Calculated properties

Q: What does r2SCAN+D3(BJ) give for ordered W0.75Mo0.25S0.5Se1.5 (space group P3m1) (+1.5% biaxial strain parallel to (0001))?
A: The lattice parameter a is 3.312 Å, the lattice parameter c is 25.66 Å, the density is 8.077 g/cc, the mean nearest-neighbour (NN) spacing is 2.507 Å, the minimum first-shell distance around Se is 2.527 Å and the longest Se bond length in the first coordination shell is 2.531 Å.